crystal & symmetry & system & theory & HSE06 ionization potential [eV] & hybrid-functional (HSE06) electron affinity at the most stable facet [eV] \\
\hline
Li3TaS4 & I-42m & (001) face & HSE06, with the vacuum from r2SCAN+rVV10 & 7.29 & 4.11 \\